Calculated properties

Task: estimate the DFT (LDA) result for As1 Mn2 P1 Pt10 [I4/mmm, tetragonal] (moments aligned ferromagnetically).
Answer: DOS near E$_F$ (about ±0.4 eV) 0.490 states/eV per atom, spin polarization near the Fermi level 39.25 % and largest local magnetic moment (spin contribution) 3.776 μ_B

Q: What does DFT (r2SCAN) give for Nb2AlW12 [I4/m]?
A: The DOS near E$_F$ (about ±0.4 eV) is 0.551 states/eV per atom.